Computed values

When La2GeSiO7 in Cm (on the lattice of In2GeSiO7) is calculated with r2SCAN (remark: doubtful), the electron effective mass m* is 2.24 m0.
We ran rev-vdW-DF2 on AlB3N2P2 in #25 and found that its electron effective mass m* is 0.52 m0.
We ran PBEsol on ZnMg5O6 in #12 (-3.6% uniaxial strain along [100]) and found that its electron effective mass m* is 0.33 m0.
We ran AM05 on MoLaCdTlO6 in #216 and found that its electron effective mass m* is 1.87 m0.
When an atomically thin sheet of AlInCdSe4 (on the lattice of CdInAlS4) is calculated with PBE, the electron effective mass m* is 0.16 m0.
We ran PBEsol+D3(BJ) on AlGa2PAs2 in #119 (-1.2% biaxial strain in the (100) plane) and found that its electron effective mass m* is 0.35 m0.
We ran PBEsol on Sc2CaHfO6 in R-3 (at 3 GPa) (remark: doubtful) and found that its electron effective mass m* is 1.40 m0.
When B2NP in P3m1 is calculated with PBE, the electron effective mass m* is 0.42 m0.
When PbSc2S4 in #62 (+1.2% biaxial strain in the (001) plane) is calculated with PBEsol, the electron effective mass m* is 0.64 m0.
We ran PBEsol on ordered In0.625Al0.375N in #12 and found that its electron effective mass m* is 0.16 m0.
We ran PBEsol on Ba2Na2H3F3 in #115 (remark: doubtful) and found that its electron effective mass m* is 1.07 m0.
We ran GLLB-SC on aphthitalite (K1.5Na0.5SO4) (at 7.5 GPa) and found that its electron effective mass m* is 0.57 m0.
When ScTaO4 in I41md is calculated with PBEsol, the electron effective mass m* is 0.88 m0.
We ran optB88-vdW on WMo3S8 in P-6m2 (+1% biaxial strain in the (0001) plane, other dimensions held) (remark: doubtful) and found that its electron effective mass m* is 0.66 m0.
When Al5BN6 in #156 is calculated with r2SCAN+rVV10, the electron effective mass m* is 0.36 m0.
We ran GLLB-SC on ordered GeS0.2Te0.8 in #8 and found that its electron effective mass m* is 0.25 m0.